PBEsol on HSE06 geometries gives a boron-for-magnesium substitution in MgO (charge 0, spin 1/2, about C3v symmetry, nucleus: Mg with 6 O at 1.96 to 2.13 Å, 4.7 Å from the atom with the most spin, mean of 3 alike) (remark: the isotropic part lacks core polarization) an isotropic hyperfine constant a(²⁵Mg) of -5.17 MHz and a ²⁵Mg axial hyperfine parameter b (A∥ = a + 2b) of -0.14 MHz.
r²SCAN on HSE06 geometries gives Mg on Si's site next to a vacancy of O in α-quartz SiO2 in P3221 (charge -1, spin 1/2, about C1 symmetry, nucleus: Mg with 3 O at 1.82 to 1.85 Å, part of the defect, 3.22 Å from the atom with the most spin) (remark: the isotropic part lacks core polarization) an isotropic hyperfine constant a(²⁵Mg) of -2.62 MHz and a ²⁵Mg axial hyperfine parameter b (A∥ = a + 2b) of -0.80 MHz.